Computed values

| formula | system | theory | remark | electric quadrupole interaction constant C_Q(⁶⁷Zn) [MHz] |
|---|---|---|---|---|
| amorphous InGaZnO4 (cooled at 270 K/ps) | Zn atom (bonded to 4 O at 1.91 to 2.08 Å), defect-free, quenched sample 5 | LAK on r2SCAN geometries | such values missed their lab check; a learned potential made the glass | -17.6 |